Q: What does r2SCAN meta-GGA give for sulfur substituting for ruthenium at the Σ7 (321)[-111] symmetric tilt grain boundary in CsCl-type RuAl (substituting for Ru 0.9 Å from the boundary plane, one solute atom per 1.00 nm²) (remark: not checked against measurements)?
A: The energy change on moving the solute from a substitutional site in bulk RuAl to the segregation site is -1.26 eV.

Q: What does r2SCAN meta-GGA give for Mg replacing Ru at the coincidence heterointerface of RuAl(110) and the Ti-terminated (111) face of TiN (substituting on the most compressed Ru site, one solute atom per 1.64 nm², matched at 13:21 surface cells, rotated by 11.3°, TiN strained by 1.7% and -1.2%) (remark: not checked against measurements; an idealized interface, with no sites tried inside the TiN)?
A: The energy change on moving the solute from a substitutional site in bulk RuAl to the segregation site is 0.31 eV.